{"compound": "CuGe2O5", "space_group": "P-1", "system": "lattice parameters set to CdGe2O5 values", "method": "BLYP+D3(BJ)", "maximum site-projected spin moment [μB]": 0.586}
{"compound": "ZrNb2VN4 (zirconium niobium vanadium nitride)", "space_group": "P2/m", "system": "FM ordering", "method": "hybrid DFT (HSE06)", "maximum site-projected spin moment [μB]": 2.127}
{"compound": "MgVF6", "space_group": "Cm", "method": "hybrid DFT (HSE06)", "maximum site-projected spin moment [μB]": 0.825, "total energy minus that of the C2/m configuration in which 100% of pairs are unlike [meV/atom]": 81.29}
{"compound": "GdSiO", "space_group": "R-3m", "method": "SCAN0", "maximum site-projected spin moment [μB]": 6.877}
{"compound": "CrVO4 (chromium vanadium oxide)", "space_group": "C2/m", "method": "DFT-PBEsol", "maximum site-projected spin moment [μB]": 2.152, "measured": "CrVO4 (CrVO4 type, Cmcm): ordered moment 2.1 μB (for Cr, neutron diffraction)"}
{"compound": "MnRh3Ga2", "space_group": "P-3m1", "system": "spins parallel", "method": "rev-vdW-DF2", "maximum site-projected spin moment [μB]": 3.568}
{"compound": "Sr2FeTaO6 (strontium iron tantalum oxide)", "space_group": "P4/mmm", "system": "ε_biax = +3% in the (001) plane, all other strains zero", "method": "hybrid DFT (HSE06)", "maximum site-projected spin moment [μB]": 4.257}
{"compound": "LaV2O6", "space_group": "C2/m", "system": "-1.5% biaxial strain in the (010) plane", "method": "hybrid DFT (HSE06)", "maximum site-projected spin moment [μB]": 0.565}